{"compound": "rutile tin(IV) oxide", "system": "-1% (001) biaxial strain", "method": "PBE+D3(BJ)", "remark": "without LO-TO splitting", "highest-frequency Γ mode without LO–TO splitting [1/cm]": 722, "expt.": "unstrained SnO2 (rutile, P42/mnm): highest zone-centre phonon 782 cm⁻¹ (single crystal, B2g, Raman active)"}
{"compound": "MgZnSnO4", "space_group": "Imma", "method": "rigid-ion Morse (force field)", "remark": "without LO-TO splitting", "highest-frequency Γ mode without LO–TO splitting [1/cm]": 783}
{"compound": "Bi2ScTiO6", "space_group": "I4/m", "method": "MACE-MPA-0 (machine-learned potential)", "remark": "without LO-TO splitting", "highest-frequency Γ mode without LO–TO splitting [1/cm]": 631}
{"compound": "Mg2SnSiO6", "space_group": "R3", "method": "MACE-MPA-0 (machine-learned potential)", "remark": "without LO-TO splitting", "highest-frequency Γ mode without LO–TO splitting [1/cm]": 679}
{"compound": "Cd3SSeTe", "space_group": "P3m1", "method": "DFT-PBEsol", "remark": "without LO-TO splitting", "highest-frequency Γ mode without LO–TO splitting [1/cm]": 269}
{"compound": "SiTi", "space_group": "Fm-3m", "system": "-1.5% (001) biaxial strain", "method": "DFT-PBEsol", "remark": "without LO-TO splitting", "highest-frequency Γ mode without LO–TO splitting [1/cm]": 433}
{"compound": "RuPt", "space_group": "R-3m", "method": "DFT (LDA)", "remark": "without LO-TO splitting", "highest-frequency Γ mode without LO–TO splitting [1/cm]": 225}
{"compound": "Hf3Zn", "space_group": "Pmm2", "method": "DFT-PBE", "remark": "without LO-TO splitting", "highest-frequency Γ mode without LO–TO splitting [1/cm]": 152}